Computed values

1. clean TiN(100) surface, reaction Ru(acac)2(CO)2 → C12H13O6Ru* + H* (by C-H scission, with the H going to the surface's N; Ru(acac)2(CO)2 = bis(acetylacetonato)dicarbonylruthenium), in-plane cell area 1.78 nm², pressure of the gas 10 Pa: transition-state theory on optB88-vdW//r²SCAN+rVV10 (remark: r2SCAN+rVV10 missed its lab check on sticking probabilities; the adsorbed molecule has a nearly broken bond) Arrhenius activation energy referenced to the adsorbed state at 250 °C 1.37 eV, log10 of the rate constant from the adsorbed state in s⁻¹ at 250 °C -2.4, lg(r_f / s⁻¹) per site, reverse reaction excluded, T = 250 °C -2.4
2. bare a-HfO₂, reaction Ru(EtCp)2 → Ru(EtCp)* + EtCp* (Ru(EtCp)2 = bis(ethylcyclopentadienyl)ruthenium), in-plane cell area 1.19 nm², pressure of the gas 10 Pa: transition-state theory on optB88-vdW//r²SCAN+rVV10 (remark: r2SCAN+rVV10 missed its lab check on sticking probabilities; a lower path may exist; crowded by its periodic images; one patch of a glass that a learned potential made) Arrhenius activation energy referenced to the adsorbed state at 250 °C 2.31 eV, log10 of the rate constant from the adsorbed state in s⁻¹ at 250 °C -9.1, lg(r_f / s⁻¹) per site, reverse reaction excluded, T = 250 °C -9.4